Crystal  Symmetry  System  Method  Surface energy σ [J/m2]
Lu2MgNi9  R3m  (01-18) surface  r2SCAN  2.05
tetragonal As2Ca2Pd5(116) surface  No. 123  -  r2SCAN  0.91
Cu2CdSnTeSe3  Cm  (100) surface  r2SCAN+rVV10  0.51
tetragonal ordered ZnTe0.2Se0.8(100) surface  No. 82  -  r2SCAN  0.51
Ag2InGaS4  I-4  (211) surface  r2SCAN  0.56
cubic InTe(210) surface  No. 225  -  r2SCAN+rVV10  0.45
hexagonal Ce2Co12P7(21-31) surface  No. 174  -  r2SCAN  1.74
Ra3Sb2O8  R-3m  (10-11) surface  r2SCAN  0.61